Within AM05, the PbCdTe2 (11-20) surface (space group R-3m, No. 166) (9.0 Å slab) (remark: doubtful: it includes the strain energy of another functional's geometry) is found to have a surface energy of 0.2 J/m2.
In2PN (space group P-4m2) was studied in AM05, where its calculated band gap equals 0.0 eV.